DFT results

Task: estimate the DFT (r2SCAN) result for 4H-SiC (P63mc) with As on 0.781% of the Si sites (3.8×10²⁰ cm⁻³) (periodic array of neutral dopants, site beside 4 C (quasi-cubic), at the undoped r2SCAN lattice, site symmetry 3m, no spin-orbit coupling) (remark: not checked against measurements; another form is close in energy, and other methods may prefer it).
Answer: rigid-band EF − E_CBM of the pure host at equal electron concentration 0.212 eV and DOS at the Fermi level in the rigid-band approximation (undoped host, same electron density) 4e+21 per eV per cm³

Task: estimate the optB88-vdW//rev-vdW-DF2 result for Ir(211) slab with a CH adsorbate layer (periodic surface cell of 1.09 square nanometres) (remark: lies above a mixture of thinner and denser layers in rev-vdW-DF2).
Answer: E_form per adsorbate (mean, 13.7 nm⁻², reference states CH4(g), H2(g)) 1.22 eV

Task: estimate the detailed balance with unit sticking on r²SCAN+rVV10//rev-vdW-DF2 result for AlH(CH3)F adsorbed on Al/Ir-terminated IrAl(110) (remark: the same calculation in rev-vdW-DF2 missed its lab check on binding energies; a bond is so stretched that an adsorbate may be little more than its pieces).
Answer: log10 of the desorption rate constant in s⁻¹ at 200 °C -20.0, log10 of the desorption rate constant in s⁻¹ at 300 °C -13.5 and log10 of the desorption rate constant in s⁻¹ at 400 °C -8.9

Task: estimate the harmonic transition-state theory on r²SCAN+rVV10//rev-vdW-DF2 result for the Mo(110) surface reaction step Zn(C2H5)(s) + MoO2F2(s) → Zn(C2H5)F(s) + MoO2F(s), with (s) denoting an adsorbed surface species (remark: the same calculation in rev-vdW-DF2 missed its lab check on barriers; only an estimate, as no saddle converged).
Answer: log10 of the forward rate coefficient in s⁻¹ per surface site at 200 °C, for unit coverages of the reactants 9.3, log10 of the forward rate coefficient in s⁻¹ per surface site at 300 °C, for unit coverages of the reactants 10.0, log10 of the forward rate coefficient in s⁻¹ per surface site at 400 °C, for unit coverages of the reactants 10.5 and base-10 logarithm of the per-site reverse rate constant in s⁻¹ at 300 °C and unit coverages 10.5

Task: estimate the r²SCAN molecular dynamics result for a recoiling Si atom in SiGe in F-43m (bonded to 4 Ge, 144-atom cell at 0 K, kicked along [-1 -0.72 0.65], 11° from pointing at a bonded neighbour, on a line that passes 0.5 Å from the Ge atom 2.4 Å ahead) (remark: not checked against measurements; from the kinematics of one head-on collision with a free atom).
Answer: lowest Xe ion impact energy that can deliver the threshold recoil for any residual damage 33.9 eV and electron beam energy threshold for any lasting displacement damage 209 keV

Q: What does r²SCAN on r²SCAN+rVV10 geometries give for intact adsorbed NF3 on amorphous HfO2 surface with OH at an areal density of 6.7 nm⁻² (surface concentration Γ = 0.84 nm⁻²) (remark: one small patch, and a learned potential made the glass)?
A: The ΔE_vac (adsorbate-covered minus adsorbate-free surface) is -0.05 eV.

Q: What does r²SCAN+rVV10 give for the reaction SiCl2(g) + Cl* → SiCl3* (insertion in a surface bond) at a surface Si atom on Cl-terminated Si(001)-(2×1) under +1.5% in-plane strain (2.44 nm² simulation cell) (remark: not checked against measurements)?
A: The adsorption energy of the reactant before it reacts (negative values mean binding) is -0.28 eV and the energy of the product relative to the separated reactants is -1.77 eV.

Task: estimate the rev-vdW-DF2//r²SCAN+rVV10 result for the reaction Cu* + PMe3(g) → Cu(PMe3)* at a top Cu atom (originally bonded to 4 Cl) on CuCl2(001) (1.67 nm² cell) (remark: not checked against measurements; a lower magnetic state may exist; a state may be metastable; its electronic state is in doubt).
Answer: reaction energy of the ligand's uptake -1.29 eV

Task: estimate the r²SCAN+rVV10 result for lone chromium atom on a free-standing one-layer 1H-WS2 membrane with one vacant S column (two S atoms missing) (adsorption site, 79-atom periodic sheet).
Answer: highest occupied level relative to vacuum on the atom side -4.93 eV and ε_LUMO relative to E_vac on the atom's side -4.24 eV

Q: What does rev-vdW-DF2 give for CHCN* on Hf/N-terminated HfN(100) (remark: this method missed its lab check; the program warned about an electronic state)?
A: The ΔE_form with CH4, NH3 and H2 gases as the energy reference is 2.18 eV.

Task: estimate the rev-vdW-DF2//r²SCAN+rVV10 result for the reaction PC4H11O3* + PC4H10O3* → P2C8H19O5* + H2O* at a full inhibitor layer of butylphosphonic acid (bound by BuPO3H2 → PC4H10O3* + ½ H2; 5.7 per nm²) on clean Ru(0001) (1.57 nm² periodic slab model) (remark: r2SCAN+rVV10 missed its lab check on layers' densities and losses; a lower path may exist; other bonds change too).
Answer: Ea 1.55 eV

Task: estimate the DFT (r2SCAN) result for the 11 O atoms (those within 4 Å of the defect) at an O vacancy (charge 0; the missing O was bonded to 2 In and 2 Zn; nearest metals Zn at 1.7 Å, In at 2.0 Å, Zn at 2.3 Å, In at 2.5 Å and In at 3.2 Å) in amorphous In-Ga-Zn-O (In:Ga:Zn = 3:1:2) (remark: not checked against measurements; a learned potential made the glass; it may ionize in a larger cell).
Answer: average initial-state O 1s core-level binding energy shift relative to the same atoms in the defect-free structure 0.13 eV

Q: What does scalar-relativistic LDA give for an isolated pair of neutral C and Zn atoms (lowest electronic state found, head-on collision, by centre-of-mass energy) (remark: not checked against measurements)?
A: The closest-approach distance at 1000 eV is 0.3526 Å and the closest-approach distance at 3000 eV is 0.2169 Å.

Q: What does hybrid DFT (HSE06) give for P on Si's site next to a vacancy of N in β-Si3N4 in P63/m (charge +1, spin 1/2, on the N site with 3 Si at a mean 1.74 Å, about C1 symmetry, nucleus: N with 1 P at 1.68 Å and 2 Si at 1.76 to 1.77 Å, 1.68 Å from the atom with the most spin) (remark: this charge is never the stable one)?
A: The p-orbital spin population in the atom's PAW sphere is 0.049 electrons.

Q: What does DFT (r2SCAN) give for nitrogen diffusing interstitially in B3 aluminum arsenide (path: the lowest for long-range travel, charge -1) (remark: not checked against measurements)?
A: The migration energy Em at ΔV/V0 = -1.5% (hydrostatic) is 1.581 eV, the migration energy Em at ΔV/V0 = +1.5% (hydrostatic) is 1.626 eV, the lowest migration barrier over all orientations under -2% biaxial strain in the (001) plane is 1.632 eV, the lowest migration barrier over all orientations under +2% biaxial strain in the (001) plane is 1.565 eV, the Em under [110] uniaxial stress at -1% strain (most favourable orientation) is 1.594 eV and the Em under [110] uniaxial stress at +1% strain (most favourable orientation) is 1.580 eV.

Task: estimate the rev-vdW-DF2 result for the reaction Al(Me-amd)I* → Al(Me-amd)* + I* on Al-terminated θ-CuAl2(001) (Me-amd: N,N'-dimethylacetamidinate) (remark: this method missed its lab check).
Answer: ETS − EIS, with the adsorbed reactant as initial state 0.46 eV

Q: What does ωB97M-V//ωB97X-D3(BJ) give for the gas-phase dissociative electron attachment e⁻ + ZrCl2(OMe) → ZrCl2 + OCH3⁻ (remark: not checked against measurements)?
A: The thermochemical threshold at 0 K is 3.77 eV.

Task: estimate the optB88-vdW//rev-vdW-DF2 result for Co/Si-terminated CoSi2(110) with adsorbed cyclo-CH(CH2CH3)CH2CH2CH2CH2 (remark: the same calculation in rev-vdW-DF2 missed its lab check).
Answer: adsorbate binding energy (negative = attractive) -0.81 eV and energy of formation from CH4(g) and H2(g) 3.85 eV

Task: estimate the rev-vdW-DF2 result for the band of the O-H stretch of weakly hydrogen-bonded OH bonded to Si (one mode per cell) at the reacting site before the step O-H* + Si(nPr)Cl3 → O-Si(nPr)Cl2* + HCl on α-cristobalite SiO2(101) with 4.9 single silanols per nm² (1.6 nm² cell) (remark: such values missed their lab check in r2SCAN+rVV10).
Answer: harmonic frequency 3540 1/cm

Q: What does LAK on r²SCAN geometries give for an O atom (bonded to 2 In and 1 Ga; 3.39 Å from the defect) at an O vacancy holding one H (charge -1; as H on metal; the missing O was bonded to 1 In, 1 Ga and 1 Zn; nearest metals Zn at 1.6 Å, Ga at 2.0 Å, In at 2.5 Å, Ga at 3.2 Å and Zn at 3.7 Å) in reduced-density amorphous InGaZnO4 (ρ = 4.75 g cm⁻³) (remark: such values missed their lab check; a learned potential made the glass; metals trap two of the electrons, and in HSE06 such forms are almost never as stable as charge +1)?
A: The NQCC C_Q for ¹⁷O is 5.10 MHz.

Q: What does DFT (r2SCAN) give for the a fault with a vector of about [0 -0.5 0.33], which began as the Mo-rich antiphase boundary on (0 0 1) with displacement vector 1/3[0 0 1] in C11b MoSi2 (remark: it slid to another displacement vector as it relaxed)?
A: The excess volume per area (against the perfect crystal with as many atoms) is 0.36 Å, the smallest distance between two Si atoms is 2.48 Å, the minimum Si–Mo separation is 2.43 Å and the smallest distance between two Mo atoms is 3.20 Å.

Task: estimate the hybrid DFT (HSE06) result for La(Si) in sinoite (disilicon dinitride oxide) (remark: the carriers may be the host's own; not checked against measurements).
Answer: 0–0 transition energy for electron capture starting from charge state 0 4.70 eV, relaxation energy for electron capture in charge state 0 1.63 eV, mean phonon energy Eph for capture of an electron by the 0 charge state 77 meV, configuration-coordinate crossing-point barrier for electron capture by the 0 charge state 1.45 eV, PL peak position for radiative electron capture by the 0 charge state 3.07 eV and full width at half maximum of the emission band at 300 K for electron capture at charge 0 0.88 eV

Q: What does rev-vdW-DF2 on r²SCAN+rVV10 geometries give for single Mn atom on freestanding graphene with a divacancy reconstructed into three pentagons and three heptagons (remark: the same calculation in r2SCAN+rVV10 missed its lab check; a lower path may be missing)?
A: The energy at the top of the pass-through barrier, relative to the atom far from the sheet is 1.04 eV and the saddle-point energy for permeation through the sheet, relative to an adatom on the pristine sheet is 1.24 eV.

Task: estimate the binary-encounter-Bethe (BEB) theory on Hartree-Fock orbitals with an ωB97M-V threshold result for gaseous InBr3(NHMe2) (name: tribromo(dimethylamine)indium) (remark: not checked against measurements).
Answer: peak value of the total electron ionisation cross-section Q_ion 23.0 Å² and electron energy at the peak of the ionisation cross section 68 eV